First-principles data

B2GP-PLYP-D3(BJ)//ωB97X-D3(BJ) gives the gas-phase dissociative ionization e⁻ + BMe2(NHtBu) → BMe2⁺ + NHtBu + 2 e⁻ (remark: not checked against measurements) a reaction threshold energy from thermochemistry at 0 K of 11.46 eV. optB86b-vdW predicts that a bilayer of H-MoSTe (S-Mo-Te from the bottom) on WSe2 in AbA BcB stacking (sites labeled bottom to top, uppercase for anions and lowercase for cations, strained to the same lattice parameter) (remark: not checked against measurements; sensitive to the choice of valence shells) has an interlayer distance between facing atomic planes of 3.020 Å. ωB97X-D3(BJ) gives the gas-phase ligand-exchange reaction In(CH3)3 + SiCl4 → In(CH3)2Cl + SiCl3CH3 a S(products) − S(reactants) at 298 K and 1 bar of 1.3 J/(mol K) and a reaction zero-point energy change ΔE_ZPE of 5.5 kJ mol⁻¹. r2SCAN-D4//ωB97X-D3(BJ) predicts that the gas-phase ion-pair formation e⁻ + AsS2 → AsS⁺ + S⁻ + e⁻ (remark: not checked against measurements) has a reaction threshold energy from thermochemistry at 0 K of 8.80 eV. HSE06 predicts that O_i in amorphous In2O3 (at a site where it rests at charge 0 as a peroxide ion, with O bonded to In at 2.20 Å, In at 2.49 Å, In at 2.58 Å, In at 2.65 Å, and O bonded to In at 2.21 Å, In at 2.27 Å, In at 2.31 Å) (remark: a learned potential made the glass; not checked against measurements, and a related check on crystals missed; one site in one model) has a (0/2-) CTL above the VBM of 1.88 eV. PBEsol on r2SCAN+rVV10 geometries predicts that N-doped anatase TiO2 with 1 N on the O sublattice and 1 H at interstitial sites per 8 f.u. (most stable of the configurations considered, cell and ions relaxed without stress, Cm (No. 8), a ≤ b along the ideal anatase axes) (remark: not checked against measurements) has a ⟨Z*_aa⟩ of Ti of 6.51 e, a bb component of the Born effective charge tensor averaged over Ti sites of 6.45 e, a mean Born effective charge Z*_cc of Ti of 5.61 e, a ⟨Z*_aa⟩ of O of -3.42 e, a bb component of the Born effective charge tensor averaged over O sites of -3.13 e and a mean Born effective charge Z*_cc of O of -2.84 e. r2SCAN+rVV10 predicts that the reaction SiMe2(nOct)(NMe2) → SiC11H26N* + CH3* (SiMe2(nOct)(NMe2) = (dimethylamino)dimethyl(octyl)silane) on clean (110) surface of tungsten (A = 1.48 nm² per cell) (remark: crowded by its periodic images) has a QTAIM charge of the reacting W atom at the transition state of 0.10 e, a QTAIM charge of the reacting Si atom at the transition state of 2.40 e and a QTAIM charge of the reacting C atom at the transition state of -0.70 e. PBEsol (partly with r2SCAN force constants) + T-matrix predicts that Ta on Ge's site in zinc-blende GeSi [F-43m] (ordered model, charge -1, 2 unpaired electrons) (remark: not checked against measurements; leaves out scattering by the defect's spin or reorientation; from a small supercell, whose images affect the defect strongly; the real, disordered material conducts heat much less well) has a ν_res for phonon scattering of 1.8 THz.